With r²SCAN, we obtain for orthorhombic AlFeHf (space group Cmcm) a magnetic moment of 0.48 μB per atom.

Calculations on the (211) tetragonal AsCu₃Te₄ surface (space group I4̄2m) with r2SCAN+rVV10 yield a surface energy of 0.47 J/m².

With the RPA on formation and cohesion (on r2SCAN's orbitals), we obtain for alpha-calcium difluoride a cohesive energy by the RPA of 5.19 eV per atom and a formation energy by the RPA of -4.19 eV per atom. Experiment gives it a cohesive energy of 1548 kJ/mol (298 K, enthalpy of atomization at 25 C) and a formation enthalpy of -1220 kJ/mol (298 K).

With r²SCAN, we obtain for the (0001) hexagonal N₂Sc₃Zn surface (space group P6₃/mmc) a surface energy of 1.31 J/m².

Calculations on AgMg2InTe4 (space group I-42m) with r²SCAN yield a calculated band gap of 1.64 eV.

Calculations on Mg3CdTe4 (space group P-4m2) with HSE06 yield a formation energy of -0.93 eV per atom.

Calculations on MnBO3 (space group C2/c) with spin-polarised G0W0 from HSE06 yield a margin from the conduction edge up to the lowest empty d level by G0W0 from HSE06 of 0.00 eV.

Calculations on hexagonal BPt₂Tm (space group P6₂22) with r²SCAN (remark: 4f moments left out) yield a magnetic moment of 0.00 μB per atom.

With r2SCAN+rVV10, we obtain for Cd7ZnTe8 (space group F-43m) a calculated band gap of 1.19 eV.

With r2SCAN+U, we obtain for tetragonal Fe₃GaLi₄O₈ (space group P4̄m2) a bulk modulus of 141 GPa.

Calculations on the (001) tetragonal Ag₂BaS₄Si surface (space group I4̄2m) with r²SCAN yield a surface energy of 0.37 J/m².

Calculations on orthorhombic La₂N₃Ti (space group Immm) (double counting: following, bands: r2scan, kelvin: 600) with r2SCAN+DMFT at 600 K, paramagnetic yield a paramagnet's gap by DMFT of 0.0 eV, a mass enhancement by DMFT of 1.13, an electronic heat capacity coefficient γ by DMFT, per formula unit of 2.0 mJ/(mol K²), a lasting local moment by DMFT of 0.09 μB and an instantaneous local moment by DMFT of 1.333 μB.

Calculations on hexagonal GaNiTi (space group P6̄2m) with r²SCAN (remark: the magnetic order is undecided) yield a largest atomic moment of 0.09 μB, a magnetisation of 0.04 T, a size of the spin polarisation at Fermi level of 32 % and a lead of parallel spins over the best other order of 0.0 meV per magnetic atom.

Calculations on hexagonal Fe₃Ni₁₃ (space group P6̄m2) with r²SCAN yield a formation energy of -0.08 eV per atom.

Calculations on Cd2Sn2Sb3P (space group C2) with HSE06 yield a calculated band gap of 0.35 eV.

With r2SCAN+U, we obtain for monoclinic Fe₇Li₄O₁₂ (space group C2/m) a magnetisation with spins free to turn of 0.00 T and a net moment per magnetic atom with spins free to turn of 0.00 μB.

With r2SCAN+rVV10, we obtain for orthorhombic Ge₂LuRh (space group Cmcm) (treated as non-magnetic) a density of 9.60 g/cm³, a cohesive energy of 5.36 eV/atom and a states at Fermi level of 0.362 per eV per atom.

With r²SCAN, we obtain for tetragonal CuLi₃N₂Sr (space group I4₁md) a volume of 13.5 Å³ per atom.

Calculations on the (111) orthorhombic HfS₄Sr₂ surface (space group Pbam) with r2SCAN+rVV10 yield a surface energy of 0.63 J/m².

With r²SCAN, we obtain for monoclinic Ir₂La₂Mg (space group C2/c) a calculated band gap of 0.00 eV.

With r²SCAN, we obtain for trigonal As₂CaO₆ (space group P3̄1m) a density of 4.59 g/cm³, an energy above competing phases of -73 meV/atom and a cohesive energy of 4.70 eV/atom.

With r²SCAN, we obtain for monoclinic Ag₂HgS₂Se₂Si (space group C2) a density of 5.79 g/cm³, an energy above competing phases of 37 meV/atom and a cohesive energy of 3.10 eV/atom.

With PBEsol, we obtain for the (321) β-AuTi₃ surface (space group Pm3̄n) a work function of 3.73 eV.

Calculations on monoclinic C₅Nb₂Ta₄ (space group C2/m) with r²SCAN yield a volume of 12.0 Å³ per atom.

With AFQMC on the volume (with the RPA's size correction), we obtain for Nowotny–Juza AsLiMg a bulk modulus by AFQMC of 50.5 GPa, a volume by AFQMC of 19.51 Å³ per atom and a correction by AFQMC to the volume of -0.1 %.

Calculations on the (113) tetragonal Mg₃MnTe₄ surface (space group P4̄m2) with r²SCAN yield a surface energy of 0.45 J/m².

With r2SCAN+rVV10, we obtain for a (101)-oriented surface of alacranite (As₈S₉) (space group P2/c) a surface energy of 0.19 J/m².

With r²SCAN, we obtain for the (221) cubic BaMo₂O₆Sr surface (space group Fm3̄m) a surface energy of 1.55 J/m².

With r2SCAN+U+rVV10, we obtain for orthorhombic Ca₂Cu₂O₅ (space group Pna2₁) a bulk modulus of 64 GPa.

Calculations on cubic MnTi₃ (space group Fm3̄m) with r²SCAN yield a largest atomic moment of 3.39 μB, a magnetisation of 0.22 T and a size of the spin polarisation at Fermi level of 74 %.

Calculations on the (11-23) surface of CuRu3O12 (space group R3c) with r2SCAN+U (remark: perhaps lowered by a distortion) yield a surface energy of 0.10 J/m².

With r2SCAN+rVV10, we obtain for half-Heusler ScPdSb (space group F-43m) a bulk modulus of 113 GPa.